With DFT-PBEsol, we obtain for AcZn2VN4 (I-42m) (-2% uniaxial strain along [001]) an energy relative to the unstrained structure of 1.480 meV atom⁻¹ and a σ (uniaxial, tension positive) of -1.899 GPa.
With DFT-PBEsol, we obtain for Pb2Cd2SeS3 (#5) a volume per atom of 23.2 Å3/atom.